DFT results

Q: What does LAK on r²SCAN geometries give for an O atom (bonded to 1 In, 1 Ga and 2 Zn; 3.81 Å from the defect) at interstitial H (charge -1; as a hydroxyl; nearest metals Zn at 2.6 Å, Zn at 2.7 Å, Zn at 2.8 Å, In at 2.9 Å and In at 3.3 Å) in a-InGaZnO4 cooled at a rate of 270 × 10¹² K/s (remark: such values missed their lab check; a learned potential made the glass; metals trap two of the electrons, and in HSE06 such forms are almost never as stable as charge +1; includes a lasting rearrangement of the glass)?
A: The NQCC C_Q for ¹⁷O is -2.69 MHz.

Task: estimate the RPBE ΔSCF on r²SCAN+rVV10 geometries result for an O atom (bonded to C and Al, and to Al of the surface) of intact adsorbed AlMe2(OiPr) on pristine RuAl (110) facet (coverage 1.00 per nm²) (remark: its lab check passed, but had no case like this; at best metastable, as a reacted form is lower).
Answer: oxygen 1s electron binding energy below the Fermi level after calibration against a single experimental peak 531.50 eV